First-principles data

Calculations on Cu2GaO4Sc (P-3m1, #164) ((0001) in-plane biaxial strain of -3%) with GGA-PBE yield an average in-plane normal stress (+ tensile, − compressive) of -7.759 GPa.